Compound, Symmetry, Functional, Formation energy from the elements [eV per atom]
Ba₄Y₂Cu₅PdO₁₄, "Pmmm, #47", r2SCAN, -2.04
PdPtCuGe, "F4̄3m, #216", r2SCAN, -0.28
NH4HPO3F, P-1, r2SCAN+rVV10, -1.44
ScPd₅Sn, "P4/mmm, #123", r2SCAN, -0.71
OsHBrCl₆, "P1, #1", r2SCAN+rVV10, -0.51
K2MgBeAs2, Ibam, r2SCAN, -0.63
YAg₃In₂, "C2/m, #12", r2SCAN, -0.28
Y₃CoNi, "C2/m, #12", r2SCAN, -0.16